Calculated properties

formula & symmetry & functional & result \\
\hline
tetragonal lithium nitride hydride & I4_1/a & r²SCAN shifted to the HSE06 gap & refractive index in the long-wavelength limit 2.07; electronic dielectric constant 4.28; real refractive index (589 nm) 2.21; double refraction at long wavelengths 0.113; Δn at 589 nm 0.151; Vd 9.5 \\
tetragonal MgNi3Al2 & P4/mmm & r2SCAN & mean Bader atomic volume of magnesium 5.5 Å³; mean Bader atomic volume of nickel 19.2 Å³; mean Bader atomic volume of aluminum 5.7 Å³ \\